First-principles data

formula  case  functional  remark  ordinary Hall effect (OHE) coefficient in a weak a-axis magnetic field at 295 K (negative for electrons) [×10⁻¹⁰ m³/C]  normal Hall coefficient at 295 K in a weak magnetic field parallel to c (negative for n-type conduction) [×10⁻¹⁰ m³/C]  ordinary Hall effect (OHE) coefficient averaged over orientations at 295 K (weak field, negative for electrons) [×10⁻¹⁰ m³/C]
V2GeC MAX phase  r2SCAN structure  PBEsol + Boltzmann transport with a constant mean free path  the same calculation in r2SCAN missed its lab check; the mean Hall coefficient's sign depends on the scattering that is assumed  -2.40  0.427  -1.46